[DFT-LDA] HfTi₂C₂ (space group P3m1), at 10 GPa: density of states within about 0.2 eV of the Fermi level = 0.368 states/eV per atom
[mTASK] VReSe3Te (space group Pm), -2% biaxial strain in the (001) plane: density of states within about 0.2 eV of the Fermi level = 0.197 states/eV per atom
[r2SCAN meta-GGA] In2SnSe (space group Pmn21): density of states within about 0.2 eV of the Fermi level = 0.096 states/eV per atom
[r2SCAN+SOC] Cu₃Ag (space group Pmmn), on the lattice of Cu3In: density of states within about 0.2 eV of the Fermi level = 0.324 states/eV per atom